DFT results

SnGe3O4 [R3] was studied in rMS-RPBEl, where its energy of mixing from SnO and GeO in the P213 structure equals -10.81 meV/atom.